Au5Ag4Ge (space group P4/mmm) / GGA-PBEsol / density of states within about 0.2 eV of the Fermi level: 0.309 states/eV per atom
ZrCoZn4 (space group Pmma) / LDA / density of states within about 0.4 eV of the Fermi level: 0.515 states/eV per atom
ordered Hf0.5Zr0.5O2 (space group I4_1/amd), (110) surface plane, 5.3 Å film / N12 (remark: doubtful: it includes the strain energy of another functional's geometry) / surface energy: 1.71 J/m2
ordered In0.1Al0.9Sb (space group P1), Sn-on-Al substitution (site 9 of 9), 1 in 18 / SCAN+rVV10 (remark: doubtful: the cell isn't fully relaxed) / substitution energy: 1.23 eV
KCdBiCl6 (space group P312), (11-20) surface plane, 13.8 Å film / MACE-MPA-0 (machine-learned potential) / surface energy: 0.16 J/m2
LaPt4Ni (space group P-31m), neutral La vacancy (next to 18 Pt), 36-atom cell, from the pure elements / SevenNet-0 (machine-learned potential) / formation energy: 5.73 eV
Mo2Ni11PdZn2 (space group I4/mmm) / r²SCAN / volume: 11.6 Å³/atom
ordered AgSn0.5Ge0.5Te2 (space group Fmm2), neutral H interstitial, 32-atom cell, from the pure elements / HSE (remark: doubtful: it includes the strain energy of another functional's geometry) / formation energy: 0.97 eV
YSc6InN8 (space group C2/m), neutral In-on-Sc antisite defect (site 1 of 3), 32-atom cell, from the pure elements / HSE (remark: doubtful: it includes the strain energy of another functional's geometry) / formation energy: 4.70 eV
Fr4IrO4 (space group C2/m), neutral O vacancy, 36-atom cell, from the pure elements / r²SCAN (remark: not the ground state) / formation energy: 3.84 eV
CaMg5As4 (space group P-3m1), (11-20) surface plane, 4.3 Å film / r2SCAN+D4 / electron affinity: 3.07 eV
Y2Pt9Sb (space group P4/mmm), Zr-on-Y substitution, 1 in 4 / r2SCAN+SOC / density of states within about 0.4 eV of the Fermi level: 0.420 states/eV per atom
BeCu2SiS4 (space group I-42m), Te substituting for S, 1 in 20 / CAM-B3LYP / calculated widest gap near the Fermi level: 5.373 eV / calculated gap between filled and empty levels: 5.373 eV
zinc gallium selenide (space group Fd-3m) / r²SCAN / formation energy: -0.63 eV/atom
Fr2WBr6, (111) thin film, about 12 Å thick (on the ordered crystal's own axes), with Cl for the outermost Br / GGA-PBEsol / work function: 3.81 eV
TiVO4 (space group I4_1md), F-on-O substitution (next to 1 Ti and 2 V), 1 in 24 / HSE (remark: doubtful: it includes the strain energy of another functional's geometry) / substitution energy: -1.89 eV
dicalcium plumbide (space group Pnma) / HSE / calculated gap between filled and empty levels: 0.050 eV
Cu3SbS4 (space group Pmn2_1), Pb-on-Sb substitution, 1 in 4 / r²SCAN / density of states within about 0.4 eV of the Fermi level: 0.311 states/eV per atom
Bi3InSe6 (space group Cm), Hf-on-Bi substitution (site 1 of 3), 1 in 9 / r2SCAN+D3(BJ) (remark: doubtful) / substitution energy: -2.23 eV
In5Ga2P4As3 (space group Cm), O-on-P substitution (site 3 of 4), 1 in 12 / HSE (remark: doubtful) / net spin moment of the cell: 0.499 μB / largest spin moment on one atom: 0.034 μB
GeSi7 (space group P1), Sb substituting for Si (site 6 of 14), 1 in 28 / GGA-PBEsol / substitution energy: 0.80 eV
Mn2Fe (space group C2/m), (100) surface plane, 4.3 Å film / MEAM (force field) / surface energy: 1.67 J/m2
1T'-tantalum ditelluride (space group C2/m), Hf-on-Ta substitution (site 1 of 2), 1 in 9 / r2SCAN+D3(BJ) / substitution energy: -1.09 eV
ordered Cs0.5Rb0.5LaO2 (space group P-6m2), (11-20) surface plane, 7.4 Å film / r2SCAN+D4 / surface energy: 0.74 J/m2